First-principles data

hexagonal perovskite Ba5Ta4O15 / B3LYP / computed min. direct gap: 4.99 eV